Crystal, Symmetry, Theory, Atomic volume [Å3/atom]
Ru₂Nb₂CN, Pm, r²SCAN, 12.6